First-principles data

Sn2SSe3 (P3m1) by DFT (LDA) => density of states within about 0.2 eV of the Fermi energy 0.470 states/eV per atom
La2PdPtGe2N2 (P-4m2) by PET-OMat-S (machine-learned potential) => mean atomic volume 18 Å3/atom
GdY2Zn6Al6 (Fmmm) by DFT-HSE06 => computed band-gap energy 0.0 eV
beta-beryllia, +1% biaxial strain in (001), no Poisson relaxation by Tersoff (force field) (remark: without LO-TO splitting) => top zone-centre optical mode 1254 1/cm; vs experimental value: unstrained BeO (bromellite, P63mc): highest zone-centre phonon = 1097 cm⁻¹ (Raman)
Sr3HfSnO7 (I4mm), using the Ca3HfSnO7 cell parameters by DFT-HSE06 => computed lowest direct band-gap energy E_dir 5.778 eV
W2Mo (Cmcm), +2.4% biaxial strain in the (001) plane by DFT-r2SCAN => density of states within about 0.2 eV of the Fermi energy 0.444 states/eV per atom, average of the two in-plane principal stresses (tension taken as positive) 11.14 GPa
CsInMo2O8 (P-3m1), +2.4% strain along the [11-20] axis, no transverse cell relaxation by DFT-PBEsol (remark: doubtful) => electron effective mass 2.67 m₀
CaBi2SnO6 (P-6m2) by DFT-HSE06 => E_form -1.5 eV/atom
Ca2CdH6 (I4/mmm) by DFT-HSE06 (remark: doubtful: it includes the strain energy of another functional's geometry) => E_form -0.2 eV/atom
YCo2Zn (Pmma) by SevenNet-0 (machine-learned potential) => mean atomic volume 16 Å3/atom
Ti2SSe3 (Pmm2), on the lattice of V2SSe3 by rVV10 (remark: doubtful: the average over energy may be far from the value at the Fermi level itself, and can even change the other way) => density of states within about 0.4 eV of the Fermi energy 0.465 states/eV per atom
ThCr2Ge2 (I4/mmm), under 7.5 GPa pressure by MACE-MPA-0 (machine-learned potential) => mean atomic volume 17 Å3/atom